Calculated properties

| Compound | System | Theory | Remark | Zr 3d5/2 relative binding energy (substrate line set to zero) [eV] | Initial-state contribution to the Zr 3d5/2 core-level shift relative to the substrate peak [eV] | Relaxation contribution to the Zr 3d5/2 chemical shift with respect to the substrate peak [eV] |
|---|---|---|---|---|---|---|
| hydroxylated ($\bar{1}$11) face of monoclinic-phase ZrO$_2$ bearing 4.5 bridging OH groups per square nanometer | surface Zr atom (bonded to 6 O, and to S of the adsorbate; 1.6 Å below the adsorbate-free surface's top heavy atom) beside intact adsorbed H2S, adsorbate coverage of 0.75 per nm² | r²SCAN ΔSCF on r²SCAN+rVV10 geometries | its lab check passed, but had no case like this; at best metastable, as a reacted form is lower; less sure for a transition metal in a compound | -0.24 | -0.31 | 0.07 |